Calculated properties

At the HISS level, low-density a-InGaZnO₄ containing one V_O, ρ = 5.24 g cm⁻³ (number of atoms: 168, sample index: 4) (remark: a learned potential made the glass; not checked against measurements) shows a macroscopic migration barrier, highest saddle on the easiest long-range path minus deepest-site energy, q = +2 of 2.18 eV. According to HISS, an O vacancy in amorphous In-Ga-Zn oxide (In:Ga:Zn = 5:1:3) (168-atom sample no. 6) (remark: a learned potential made the glass; not checked against measurements) has a macroscopic migration barrier, highest saddle on the easiest long-range path minus deepest-site energy, q = +2 of 1.57 eV. According to DD-PBE0, V_O defect in amorphous Ga-Zn oxide, Ga/Zn = 5/1 (number of atoms: 174, sample index: 6) (remark: a learned potential made the glass; not checked against measurements) has a macroscopic migration barrier, highest saddle on the easiest long-range path minus deepest-site energy, q = +2 of 1.98 eV. At the HSE06 (relaxed in HSE06) level, H_i defect in amorphous In-Ga-Zn oxide, cation ratio In:Ga:Zn = 2:3:1 (number of atoms: 174, sample index: 4) (remark: a learned potential made the glass; the activation energy is too high, to judge by measurements) shows a macroscopic migration barrier, highest saddle on the easiest long-range path minus deepest-site energy, q = +1 of 1.35 eV. According to HISS, V_O defect in amorphous In-Zn oxide, In/Zn = 5/1 (number of atoms: 174, sample index: 1) (remark: a learned potential made the glass; not checked against measurements) has a macroscopic migration barrier, highest saddle on the easiest long-range path minus deepest-site energy, q = +2 of 1.05 eV. At the r²SCAN level, H_i defect in amorphous In-Ga-Zn oxide, cation ratio In:Ga:Zn = 2:2:1 (number of atoms: 168, sample index: 3) (remark: a learned potential made the glass; the activation energy is too high, to judge by measurements) shows a macroscopic migration barrier, highest saddle on the easiest long-range path minus deepest-site energy, q = +1 of 1.35 eV. At the HISS level, V_O defect in amorphous Ga-Zn oxide, Ga/Zn = 1/2 (number of atoms: 156, sample index: 4) (remark: a learned potential made the glass; not checked against measurements; the highest saddle's energy is only estimated) shows a macroscopic migration barrier, highest saddle on the easiest long-range path minus deepest-site energy, q = +2 of 2.05 eV. At the HSE06 level, H_i defect in amorphous In-Ga-Zn oxide, cation ratio In:Ga:Zn = 2:1:2 (number of atoms: 161, sample index: 7) (remark: a learned potential made the glass; the activation energy is too high, to judge by measurements) shows a macroscopic migration barrier, highest saddle on the easiest long-range path minus deepest-site energy, q = +1 of 1.42 eV. According to HSE06, V_O defect in amorphous Ga-Zn oxide, Ga/Zn = 1/5 (number of atoms: 150, sample index: 4) (remark: a learned potential made the glass; not checked against measurements) has a macroscopic migration barrier, highest saddle on the easiest long-range path minus deepest-site energy, q = +2 of 1.49 eV. According to HISS, H_i defect in amorphous In-Ga-Zn oxide, cation ratio In:Ga:Zn = 1:3:2 (number of atoms: 168, sample index: 1) (remark: a learned potential made the glass; the activation energy is too high, to judge by measurements; the highest saddle's energy is only estimated) has a macroscopic migration barrier, highest saddle on the easiest long-range path minus deepest-site energy, q = +1 of 1.54 eV. At the r²SCAN level, H_i defect in amorphous In-Ga-Zn oxide, cation ratio In:Ga:Zn = 3:2:1 (number of atoms: 174, sample index: 8) (remark: a learned potential made the glass; the activation energy is too high, to judge by measurements) shows a macroscopic migration barrier, highest saddle on the easiest long-range path minus deepest-site energy, q = +1 of 1.09 eV. At the HISS level, V_O defect in amorphous Ga-Zn oxide, Ga/Zn = 2/1 (number of atoms: 168, sample index: 2) (remark: a learned potential made the glass; not checked against measurements) shows a macroscopic migration barrier, highest saddle on the easiest long-range path minus deepest-site energy, q = +2 of 2.08 eV. At the DD-PBE0 level, V_O defect in amorphous In-Ga oxide, In/Ga = 1/2 (number of atoms: 180, sample index: 8) (remark: a learned potential made the glass; not checked against measurements; corrected for the glass's own relaxation; a lower path may be missing) shows a macroscopic migration barrier, highest saddle on the easiest long-range path minus deepest-site energy, q = +2 of 2.06 eV. According to r²SCAN, H_i defect in amorphous In-Ga-Zn oxide, cation ratio In:Ga:Zn = 3:1:2 (number of atoms: 168, sample index: 3) (remark: a learned potential made the glass; the activation energy is too high, to judge by measurements; corrected for the glass's own relaxation) has a macroscopic migration barrier, highest saddle on the easiest long-range path minus deepest-site energy, q = +1 of 1.35 eV. According to HSE06 (relaxed in HSE06), V_O defect in amorphous In-Zn oxide, In/Zn = 1/2 (number of atoms: 156, sample index: 4) (remark: a learned potential made the glass; not checked against measurements) has a macroscopic migration barrier, highest saddle on the easiest long-range path minus deepest-site energy, q = +2 of 1.10 eV. At the HISS level, H_i defect in amorphous In-Ga-Zn oxide, cation ratio In:Ga:Zn = 1:4:1 (number of atoms: 174, sample index: 7) (remark: a learned potential made the glass; the activation energy is too high, to judge by measurements) shows a macroscopic migration barrier, highest saddle on the easiest long-range path minus deepest-site energy, q = +1 of 1.45 eV. According to HSE06 (relaxed in HSE06), H at an interstitial site in amorphous In-Zn oxide (In:Zn = 1:3 at. ratio) (number of atoms: 153, sample index: 3) (remark: a learned potential made the glass; the activation energy is too high, to judge by measurements) has a macroscopic migration barrier, highest saddle on the easiest long-range path minus deepest-site energy, q = +1 of 1.53 eV. At the HSE06 level, H_i defect in amorphous In-Ga-Zn oxide, cation ratio In:Ga:Zn = 1:3:6 (mean value over samples) (remark: a learned potential made the glass; the activation energy is too high, to judge by measurements) shows a macroscopic migration barrier, highest saddle on the easiest long-range path minus deepest-site energy, q = +1 of 1.24 eV. According to HSE06 (relaxed in HSE06), interstitial H in amorphous In-Ga-Zn oxide (In:Ga:Zn = 5:1:6) (162-atom sample no. 6) (remark: a learned potential made the glass; the activation energy is too high, to judge by measurements) has a macroscopic migration barrier, highest saddle on the easiest long-range path minus deepest-site energy, q = +1 of 1.23 eV. According to DD-PBE0, an O vacancy in amorphous In-Ga-Zn oxide (In:Ga:Zn = 10:1:1) (177-atom sample no. 5) (remark: a learned potential made the glass; not checked against measurements) has a macroscopic migration barrier, highest saddle on the easiest long-range path minus deepest-site energy, q = +2 of 1.27 eV. At the HSE06 (relaxed in HSE06) level, O vacancy in amorphous In–Ga–Zn–O with a cation ratio In:Ga:Zn of 1:1:2 (number of atoms: 162, sample index: 8) (remark: a learned potential made the glass; not checked against measurements; corrected for the glass's own relaxation) shows a macroscopic migration barrier, highest saddle on the easiest long-range path minus deepest-site energy, q = +2 of 1.17 eV. At the HISS level, H at an interstitial site in amorphous In-Ga oxide (In:Ga = 1:1 at. ratio) (number of atoms: 180, sample index: 6) (remark: a learned potential made the glass; the activation energy is too high, to judge by measurements) shows a macroscopic migration barrier, highest saddle on the easiest long-range path minus deepest-site energy, q = +1 of 1.56 eV. At the r²SCAN level, V_O defect in amorphous In-Ga oxide, In/Ga = 3/1 (mean value over samples) (remark: a learned potential made the glass; not checked against measurements) shows a macroscopic migration barrier, highest saddle on the easiest long-range path minus deepest-site energy, q = +2 of 1.40 eV. According to HISS, H_i defect in amorphous In-Sn-Zn oxide, cation ratio In:Sn:Zn = 3:1:2 (number of atoms: 145, sample index: 4) (remark: a learned potential made the glass; the activation energy is too high, to judge by measurements) has a macroscopic migration barrier, highest saddle on the easiest long-range path minus deepest-site energy, q = +1 of 1.15 eV. At the HISS level, oxygen vacancy in amorphous In₂O₃ (mean value over samples) (remark: a learned potential made the glass; not checked against measurements) shows a macroscopic migration barrier, highest saddle on the easiest long-range path minus deepest-site energy, q = +2 of 1.29 eV. According to r²SCAN, H at an interstitial site in amorphous In-Ga oxide (In:Ga = 2:1 at. ratio) (number of atoms: 180, sample index: 7) (remark: a learned potential made the glass; the activation energy is too high, to judge by measurements) has a macroscopic migration barrier, highest saddle on the easiest long-range path minus deepest-site energy, q = +1 of 1.39 eV. At the HISS level, H_i defect in amorphous In-Ga-Zn oxide, cation ratio In:Ga:Zn = 4:1:1 (number of atoms: 174, sample index: 5) (remark: a learned potential made the glass; the activation energy is too high, to judge by measurements) shows a macroscopic migration barrier, highest saddle on the easiest long-range path minus deepest-site energy, q = +1 of 1.39 eV. At the HISS level, H at an interstitial site in amorphous In-Zn oxide (In:Zn = 2:1 at. ratio) (number of atoms: 168, sample index: 7) (remark: a learned potential made the glass; the activation energy is too high, to judge by measurements; the highest saddle's energy is only estimated) shows a macroscopic migration barrier, highest saddle on the easiest long-range path minus deepest-site energy, q = +1 of 1.43 eV. According to HISS, H at an interstitial site in amorphous Ga-Zn oxide (Ga:Zn = 1:1 at. ratio) (mean value over samples) (remark: a learned potential made the glass; the activation energy is too high, to judge by measurements) has a macroscopic migration barrier, highest saddle on the easiest long-range path minus deepest-site energy, q = +1 of 1.44 eV. At the r²SCAN level, interstitial H in amorphous In-Ga-Zn oxide (In:Ga:Zn = 2:1:1) (171-atom sample no. 6) (remark: a learned potential made the glass; the activation energy is too high, to judge by measurements) shows a macroscopic migration barrier, highest saddle on the easiest long-range path minus deepest-site energy, q = +1 of 1.23 eV. At the DD-PBE0 level, an O vacancy in amorphous In-Ga-Zn oxide (In:Ga:Zn = 1:2:1) (171-atom sample no. 7) (remark: a learned potential made the glass; not checked against measurements) shows a macroscopic migration barrier, highest saddle on the easiest long-range path minus deepest-site energy, q = +2 of 1.92 eV. According to HSE06, H_i defect in amorphous In-Ga-Zn oxide, cation ratio In:Ga:Zn = 1:1:4 (number of atoms: 156, sample index: 5) (remark: a learned potential made the glass; the activation energy is too high, to judge by measurements) has a macroscopic migration barrier, highest saddle on the easiest long-range path minus deepest-site energy, q = +1 of 1.46 eV.